First-principles data

compound	functional	remark	result
KNbO3/Ca0.5Ba0.5TiO3 on PbTiO3(001)	a dielectric-dependent hybrid with spin–orbit coupling	-	hole barrier from the first layer into the second -0.162 eV; calculated first layer's gap 2.96 eV; calculated second layer's gap 3.37 eV
SrZrO3/PbHfO3 on NdScO3(001)	a dielectric-dependent hybrid with spin–orbit coupling	-	hole barrier from the first layer into the second -1.24 eV; calculated first layer's gap 5.88 eV; calculated second layer's gap 3.10 eV
β-Ga2O3/β-In0.25Al0.75GaO3 on β-In0.25Ga1.75O3(010)	a dielectric-dependent hybrid with spin–orbit coupling	this method failed a lab check: barrier for holes	hole barrier from the first layer into the second 0.0171 eV
AlSb0.9375As0.0625/InAs0.125P0.5625Sb0.3125 on Al0.0625Ga0.9375Sb(001)	HSE06 with spin–orbit coupling	-	hole barrier from the first layer into the second 0.0314 eV; calculated first layer's gap 1.51 eV